DFT results

AgIn3Sn2S8 (R3m), Br substituting for S (next to 1 Ag, 2 In and 1 Sn), 1 in 16 by DFT-HSE06 (remark: doubtful: the average over energy may be far from the value at the Fermi level itself, and can even change the other way) → density of electronic states g(E) within roughly 0.4 eV on either side of the Fermi level 0.052 states/eV per atom
HfTi2SiO8 (Cmm2), vanadium dopant on a titanium site (site 2 of 2), substituted fraction x = 1/4 by DFT-r2SCAN → a-axis length 6.401 Å, lattice parameter b 6.437 Å, cell length c 5.916 Å, mean distance between the dopant and its 6 nearest neighbours 1.944 Å, atomic volume change ΔΩ/Ω0 -0.882 %